Calculated properties

At the WC level, intermetallic MgPb5 in P-62m shows a near-Fermi-level density of states (DOS, window half-width ≈ 0.2 eV) of 0.541 states/eV per atom.
According to optB88-vdW, intermetallic MgPtPdSn in Pmmm has a near-Fermi-level density of states (DOS, window half-width ≈ 0.2 eV) of 0.363 states/eV per atom and a mean Fermi velocity ⟨vF⟩ of 8.378 10⁵ m/s.